Simulation summary

CsNaMg2SbAs (Imm2) | PET-MAD-S 1.6 (machine-learned potential) | transverse sound velocity vt of the polycrystalline aggregate: 1.863 km/s | Debye temperature from elastic wave velocities: 195.1 K
K₂CdBrCl₃ (Cm) | PET-OMAD-S (machine-learned potential) | transverse sound velocity vt of the polycrystalline aggregate: 1.657 km/s | Debye temperature from elastic wave velocities: 180.4 K
Pd₃PtAg₄ (C222) | PET-MAD-S 1.6 (machine-learned potential) | transverse sound velocity vt of the polycrystalline aggregate: 1.913 km/s | Debye temperature from elastic wave velocities: 253.7 K
Hg4TeS3 (P-43m) | SOGGA11 | transverse sound velocity vt of the polycrystalline aggregate: 1.522 km/s | Debye temperature from elastic wave velocities: 160.9 K
ZnHgSn2As4 (I-4) | LDA | transverse sound velocity vt of the polycrystalline aggregate: 2.176 km/s | Debye temperature from elastic wave velocities: 244.7 K
KNa₂MgH₅ (Immm) | PBEsol | transverse sound velocity vt of the polycrystalline aggregate: 3.565 km/s | Debye temperature from elastic wave velocities: 488.8 K
Li₃Bi (lithium bismuthide) (Immm) | PBEsol | transverse sound velocity vt of the polycrystalline aggregate: 2.121 km/s | Debye temperature from elastic wave velocities: 264.1 K
CuInSiGeO6 (R3) | PBEsol | transverse sound velocity vt of the polycrystalline aggregate: 3.944 km/s | Debye temperature from elastic wave velocities: 617.2 K
Cu₂ZnSiS₂Se₂ (C2) | PBEsol | transverse sound velocity vt of the polycrystalline aggregate: 2.637 km/s | Debye temperature from elastic wave velocities: 329.2 K
Cd₂MgHg₂ZnS₆ (Cm) | SevenNet-0 (machine-learned potential) | transverse sound velocity vt of the polycrystalline aggregate: 1.806 km/s | Debye temperature from elastic wave velocities: 207.2 K
Cs₂Zn₂AsP (C2/m) | MACE-MPA-0 (machine-learned potential) | transverse sound velocity vt of the polycrystalline aggregate: 2.161 km/s | Debye temperature from elastic wave velocities: 227.1 K
Hg₂Zn₂Se₃Te (C2) | r2SCAN | transverse sound velocity vt of the polycrystalline aggregate: 1.718 km/s | Debye temperature from elastic wave velocities: 190.6 K
Al₃AsSb₂ (P4̄m2) | PBEsol | transverse sound velocity vt of the polycrystalline aggregate: 2.779 km/s | Debye temperature from elastic wave velocities: 307.1 K
Lu₃ScTi₂Co₆ (Cm) | MACE-MPA-0 (machine-learned potential) | transverse sound velocity vt of the polycrystalline aggregate: 2.258 km/s | Debye temperature from elastic wave velocities: 300.4 K
CaGa₂S₂Te₂ (C2) | LDA | transverse sound velocity vt of the polycrystalline aggregate: 1.846 km/s | Debye temperature from elastic wave velocities: 204.5 K
VTa5Pt2 (P-4m2) | PBEsol | transverse sound velocity vt of the polycrystalline aggregate: 2.489 km/s | Debye temperature from elastic wave velocities: 326.0 K
Co2P2SeS (P21) | PET-OMat-S+D3(BJ) (machine-learned potential) | transverse sound velocity vt of the polycrystalline aggregate: 4.490 km/s | Debye temperature from elastic wave velocities: 621.0 K
In3Ga2Al2P7 (R3m) | PBEsol | transverse sound velocity vt of the polycrystalline aggregate: 3.163 km/s | Debye temperature from elastic wave velocities: 372.1 K
BaMg4O5 (C2/m) | PBEsol | transverse sound velocity vt of the polycrystalline aggregate: 4.002 km/s | Debye temperature from elastic wave velocities: 573.3 K
Cs₂Rb₃AgO₂Te (Pmm2) | MACE-MPA-0 (machine-learned potential) | transverse sound velocity vt of the polycrystalline aggregate: 1.461 km/s | Debye temperature from elastic wave velocities: 145.6 K
Nb₃Ru₆In₂Ga (Immm) | PET-OMAD-S (machine-learned potential) | transverse sound velocity vt of the polycrystalline aggregate: 3.175 km/s | Debye temperature from elastic wave velocities: 425.5 K
Cd₂Hg₄Se₃S₃ (P1) | PBEsol | transverse sound velocity vt of the polycrystalline aggregate: 1.460 km/s | Debye temperature from elastic wave velocities: 163.8 K
AlGa₂N₃ (Imm2) | PBEsol | transverse sound velocity vt of the polycrystalline aggregate: 4.604 km/s | Debye temperature from elastic wave velocities: 683.8 K
Ti4CoAg (P4/mmm) | PBEsol | transverse sound velocity vt of the polycrystalline aggregate: 3.106 km/s | Debye temperature from elastic wave velocities: 416.9 K
Li₂BrClF₈ (P4̄) | PBEsol | transverse sound velocity vt of the polycrystalline aggregate: 1.318 km/s | Debye temperature from elastic wave velocities: 174.6 K
CrFe₄ (I4/mmm) | PBEsol | transverse sound velocity vt of the polycrystalline aggregate: 3.513 km/s | Debye temperature from elastic wave velocities: 526.1 K
InAl₃P₂Sb₂ (R3m) | PBEsol | transverse sound velocity vt of the polycrystalline aggregate: 2.828 km/s | Debye temperature from elastic wave velocities: 316.9 K
NbAu (Cmme) | PBEsol | transverse sound velocity vt of the polycrystalline aggregate: 1.621 km/s | Debye temperature from elastic wave velocities: 212.1 K
Cd3SSeTe (Imm2) | LDA | transverse sound velocity vt of the polycrystalline aggregate: 1.695 km/s | Debye temperature from elastic wave velocities: 186.5 K
MgY3O (Pm-3m) | HISS | transverse sound velocity vt of the polycrystalline aggregate: 3.510 km/s | Debye temperature from elastic wave velocities: 408.4 K
Mn2NiAl3 (P4/mmm) | PBEsol | transverse sound velocity vt of the polycrystalline aggregate: 3.933 km/s | Debye temperature from elastic wave velocities: 563.2 K
K2AuBrCl3 (Amm2) | MACE-MPA-0 (machine-learned potential) | transverse sound velocity vt of the polycrystalline aggregate: 1.366 km/s | Debye temperature from elastic wave velocities: 141.5 K